* Hf₂Ni₂Al (P4/mbm, no. 127), +0.8% biaxial strain in the (001) plane: GGA-PBE length of lattice vector a 7.039 Å, c-axis length 3.268 Å, crystallographic density Dx 10.28 g cm⁻³, mean nearest-neighbor separation 2.606 Å, minimum first-shell distance around Hf 2.595 Å, longest center-to-vertex distance in the Hf coordination polyhedron 2.673 Å